DFT results

[LDA] A15 chromium metal, (001) surface plane, 6.2 Å thick layer: electronic density of states near the Fermi level (within about 0.2 eV) = 1.227 states/eV per atom
[v2-sregTM] CaCuO2 [Cmmm], (110) surface, 18.9 Å film: electronic density of states near the Fermi level (within about 0.2 eV) = 0.441 states/eV per atom
[MS-B86bl] YPt3As [I4mm]: electronic density of states near the Fermi level (within about 0.2 eV) = 0.389 states/eV per atom
[r2SCAN] Ti2ZrMoC4 [R3m], (11-20) surface, 6.2 Å film: electronic density of states near the Fermi level (within about 0.2 eV) = 0.378 states/eV per atom
[PBEsol] Ta5W4Al [P4/mmm], (110) surface plane, 4.6 Å thick layer: electronic density of states near the Fermi level (within about 0.2 eV) = 1.214 states/eV per atom
[r²SCAN+SOC] ordered W0.5Mo0.5Ge [P-6m2], (11-20) surface plane, 9.5 Å thick layer: electronic density of states near the Fermi level (within about 0.2 eV) = 0.460 states/eV per atom
[r2SCAN] Mg4ZrZn5 [P4/mmm], (110) surface plane, 4.5 Å thick layer (remark: doubtful): electronic density of states near the Fermi level (within about 0.2 eV) = 0.516 states/eV per atom
[r²SCAN+rVV10] Hf2FeCu [Fm-3m]: electronic density of states near the Fermi level (within about 0.2 eV) = 0.657 states/eV per atom, Fermi velocity averaged over the Fermi surface = 3.927 10⁵ m/s, spin polarisation near the Fermi level = -5.59 %, maximum spin magnetic moment on a single atom = 1.505 μB
[OFR2] Mg2Au3Bi [P4/mmm], (101) surface, 12.7 Å film: electronic density of states near the Fermi level (within about 0.2 eV) = 0.430 states/eV per atom
[r2SCAN] AgInBi [Immm], (100) surface, 6.2 Å film (remark: doubtful): electronic density of states near the Fermi level (within about 0.2 eV) = 0.331 states/eV per atom
[HSE06] NiAgSe3, (010)-cut slab, around 12 Å in thickness, indices relative to the ordered structure's axes, outermost Se exchanged for Te: electronic density of states near the Fermi level (within about 0.2 eV) = 0.420 states/eV per atom
[r2SCAN] Au5Zn4Al [P4/mmm], (110) surface plane, 4.5 Å thick layer: electronic density of states near the Fermi level (within about 0.2 eV) = 0.314 states/eV per atom
[r²SCAN+rVV10] NiSn [P6/mmm], (10-11) surface, 8.3 Å film: electronic density of states near the Fermi level (within about 0.2 eV) = 0.696 states/eV per atom
[r2SCAN] Y3BiTe2 [C2/m], (100) surface plane, 12.3 Å thick layer: electronic density of states near the Fermi level (within about 0.2 eV) = 0.514 states/eV per atom
[r2SCAN] NbNi2 [Cmcm]: electronic density of states near the Fermi level (within about 0.2 eV) = 0.584 states/eV per atom
[r2SCAN] WMn2Si [Fm-3m], (110) surface, 10.1 Å film: electronic density of states near the Fermi level (within about 0.2 eV) = 0.315 states/eV per atom, spin polarisation near the Fermi level = -56.07 %, maximum spin magnetic moment on a single atom = 2.569 μB
[HSE06] La3Ir3Ga2 [Cmcm], (110) surface plane, 7.8 Å thick layer: electronic density of states near the Fermi level (within about 0.2 eV) = 0.483 states/eV per atom
[rVV10+SOC] BaGa [I4/mmm], (100) surface, 14.6 Å film: electronic density of states near the Fermi level (within about 0.2 eV) = 1.020 states/eV per atom
[PBEsol] ordered LaP0.8Sb0.2 [C2/m], (100) surface plane, 12.4 Å thick layer: electronic density of states near the Fermi level (within about 0.2 eV) = 0.273 states/eV per atom
[HSE06] CoNi3Cu2 [P3m1]: electronic density of states near the Fermi level (within about 0.2 eV) = 0.282 states/eV per atom, spin polarisation near the Fermi level = -25.64 %
[MS0] TiNb3CN3 [R3m]: electronic density of states near the Fermi level (within about 0.2 eV) = 0.332 states/eV per atom
[PBEsol] La6RhCo [R-3], (10-10) surface plane, 9.7 Å thick layer: electronic density of states near the Fermi level (within about 0.2 eV) = 1.267 states/eV per atom
[r2SCAN] LaCu2InGe [P4/nmm], (100) surface, 6.4 Å film: electronic density of states near the Fermi level (within about 0.2 eV) = 0.563 states/eV per atom
[HSE06] Hf2TiVN4 [R-3m], (11-20) surface plane, 7.7 Å thick layer: electronic density of states near the Fermi level (within about 0.2 eV) = 0.230 states/eV per atom, spin polarisation near the Fermi level = -36.48 %, maximum spin magnetic moment on a single atom = 1.485 μB
[r²SCAN+rVV10] Sc6NiZn5 [Cmmm], (010) surface plane, 20.8 Å thick layer: electronic density of states near the Fermi level (within about 0.2 eV) = 0.696 states/eV per atom
[LDA] ScMnGe [I4/mmm]: electronic density of states near the Fermi level (within about 0.2 eV) = 0.926 states/eV per atom, spin polarisation near the Fermi level = -24.18 %, maximum spin magnetic moment on a single atom = 1.606 μB
[r²SCAN+SOC] NbW2Mo [Fm-3m], (110) surface, 9.0 Å film (remark: doubtful): electronic density of states near the Fermi level (within about 0.2 eV) = 0.663 states/eV per atom
[HSE06] MgCu2Zn4 [R-3m], (0001) surface plane, 12.4 Å thick layer: electronic density of states near the Fermi level (within about 0.2 eV) = 0.252 states/eV per atom
[HSE06] Ti3IrCo2 [P4/mmm]: electronic density of states near the Fermi level (within about 0.2 eV) = 0.420 states/eV per atom, spin polarisation near the Fermi level = 61.06 %, maximum spin magnetic moment on a single atom = 1.738 μB
[rev-vdW-DF2] Y5P4Sb [R-3m], (11-20) surface, 6.0 Å film: electronic density of states near the Fermi level (within about 0.2 eV) = 0.472 states/eV per atom
[r²SCAN+SOC] HfPdZn4 [P4/mmm], (101) surface, 11.5 Å film: electronic density of states near the Fermi level (within about 0.2 eV) = 0.502 states/eV per atom
[r2SCAN] Ni2AuIn [P6mm], (10-10) surface plane, 5.8 Å thick layer (remark: doubtful): electronic density of states near the Fermi level (within about 0.2 eV) = 0.727 states/eV per atom